Simulation summary

With r2SCAN meta-GGA, we obtain for Hf2V2Ru (space group I4/mmm) a magnitude of m_s(V) with SOC of 1.81 μ_B. With r2SCAN meta-GGA, we obtain for RbTlSe2O8 (space group No. 148) a rubidium 4p occupation number per atom of 6.0, a centre of gravity of the occupied Rb 4p states with respect to the top of the valence band of -7.64 eV, a thallium 6s occupation number per atom of 0.7, a centre of gravity of the occupied Tl 6s states with respect to the top of the valence band of -5.56 eV, a thallium 6p occupation number per atom of 0.7 and a centre of gravity of the occupied Tl 6p states with respect to the top of the valence band of -4.08 eV. Calculations on Ti6AlBi (space group Amm2) with r2SCAN meta-GGA yield a DOS at the Fermi level (SOC included) of 0.72 per eV per atom. With r2SCAN+rVV10, we obtain for CdHClF2 (space group No. 11) a formation energy from the elements of -1.8 eV per atom. Calculations on Np2SnF11 (space group Ibam) with r2SCAN+U yield an average volume per atom of 16 Å³ per atom. With r2SCAN meta-GGA, we obtain for Sr5Ru2N7 (space group P-1) an effective mass of electrons at an angle of 7° to [101] of 2.1 m_e, an effective mass of electrons at an angle of 8° to [110] of 4.7 m_e and an effective mass of electrons at an angle of 2° to [1−1−1] of 12 m_e. With r2SCAN+rVV10, we obtain for ScTeS (space group Cmcm) an average Bader charge of Sc of 1.77 e, an average Bader charge of Te of -0.44 e and an average Bader charge of S of -1.33 e. With r2SCAN meta-GGA, we obtain for α-Y2NCl3 a hydrostatic pressure coefficient of the energy gap of -1.1 meV/GPa, a calculated band gap volume deformation potential of 0.07 eV, a calculated rate of change of the minimum vertical gap with the natural logarithm of volume of -0.04 eV and a bulk modulus under hydrostatic loading of 64.0 GPa. Calculations on CuPd3Se6 (space group R3) with r2SCAN meta-GGA yield an unscreened plasma frequency of 2.75 eV, a Fermi velocity v_F (rms) of 3.42 ×10⁵ m/s, a ρλ of 23.7 ×10⁻¹⁶ Ω m², a minimum plasma frequency of 2.53 eV, a maximum Drude plasma frequency of 2.86 eV and a figure of merit ρλ along the optimal transport axis of 21.8 ×10⁻¹⁶ Ω m². With r2SCAN meta-GGA, we obtain for Y2RuPt3Ge4 (space group P-4m2) a DOS(E_F) of 0.34 per eV per atom. Calculations on DyTbCl3 (space group No. 12) with HSE06 hybrid DFT (remark: 4f levels left out) yield a calculated electronic band gap of 1.2 eV. Calculations on MnFe4B2P (space group I4/mcm) with r2SCAN meta-GGA yield a formation energy from the elements of -0.3 eV per atom. With r2SCAN meta-GGA, we obtain for double perovskite OsCa3O6 a largest sphere-integrated spin magnetisation of 0.89 μ_B and an energy difference E_non-AM − E_AM between the most stable non-altermagnetic and altermagnetic orders of -34 meV per magnetic atom. With r2SCAN shifted to the HSE06 gap, we obtain for YCeS3 (space group No. 62) a calculated energy difference ΔE (absorption onset minus band gap) of 0.04 eV, an energy at which direct absorption first reaches 10 per micrometre of 3.74 eV, an α_direct at λ = 589 nm of 5.0 per μm and an ideal PCE at 0.5 μm absorber thickness (direct transitions only) of 29.0 %. With r2SCAN+U shifted to the HSE06 gap, we obtain for PbMnPuO5 (space group C2/c) a n(0) of 2.52, an electronic dielectric constant of 6.35, a real refractive index (589 nm) of 3.08, a long-wavelength birefringence of 0.288, a birefringence at 589 nm of 0.823 and an energy at which direct absorption first reaches 1 per micrometre of 1.72 eV. Calculations on PtNi (space group No. 10) with r2SCAN meta-GGA yield an average Bader volume of Ni of 10.5 Å^3 and an average Bader volume of Pt of 16.2 Å^3. Calculations on FeTlP3O9 (space group No. 1) with HSE06 hybrid DFT yield a calculated electronic band gap of 4.0 eV. Calculations on Ba6PtAgAu2 (space group R3) with r2SCAN meta-GGA yield an average Bader charge of Ba of 1.04 e, an average Bader charge of Pt of -1.87 e, an average Bader charge of Ag of -1.32 e and an average Bader charge of Au of -1.54 e. Calculations on Sc2Rb2As2O (space group No. 139) with r2SCAN+rVV10 yield a modulus of elasticity in shear of 26.5 GPa, a Young's modulus E of 65.5 GPa, a lateral contraction ratio ν of 0.24, a ρ of 4.21 g cm⁻³, a bulk modulus under hydrostatic loading of 34.9 GPa and an elastic anisotropy index Aᵁ of 3.6. Calculations on YbRu2Si2 (space group I4/mmm) with r2SCAN meta-GGA yield a magnitude of m_s(Yb) with SOC of 0.24 μ_B. Calculations on CoMn2O4 (space group I41/amd) with r2SCAN+U yield an ab-plane hole mass of 6.2 m_e and a hole mass parallel to the c-axis of 2.0 m_e. Calculations on Ga11In3 (space group No. 71) with r2SCAN meta-GGA yield a DOS(E_F) of 0.39 per eV per atom. As measured, BaO (Fm-3m) has a cohesive energy of 5.15 eV per atom (from formation heats) and a density of 6.001 g/cm³ (rock salt, 296 K, X-ray density). Calculations on rock-salt BaO (space group Fm-3m) with r2SCAN+rVV10 yield an energy above hull (E_hull) of 0.0 meV per atom, a cohesive energy of 5.37 eV per atom and a ρ of 6.06 g cm⁻³. Calculations on Fe2Ti4Si5 (space group No. 72) with r2SCAN meta-GGA yield a titanium 3d occupation number per atom of 3.1, a mean energy of the filled titanium 3d states measured from the Fermi level of -1.97 eV, an iron 3d occupation number per atom of 6.8, a mean energy of the filled iron 3d states measured from the Fermi level of -2.94 eV, a silicon 3p occupation number per atom of 3.0 and a mean energy of the filled silicon 3p states measured from the Fermi level of -3.86 eV.